TiSe2 (P63/mmc), sheet, 1 layer; TM (remark: doubtful); WF: 5.29 eV
orthorhombic ordered Sc0.2In0.6Ga0.2N (Imm2); r²SCANh; calculated width of the largest electronic gap close to E_F: 1.294 eV; calculated energy gap between occupied and unoccupied states: 1.294 eV
hexagonal Pd6InSb (P-6m2), Zn dopant on an In site (Zn_{In}), on 1 of 6 sublattice sites; r2SCAN meta-GGA; average DOS within approximately ±0.4 eV of the Fermi level: 0.425 states/eV per atom
V2W (P63/mmc); r2SCAN meta-GGA; average DOS within approximately ±0.4 eV of the Fermi level: 0.706 states/eV per atom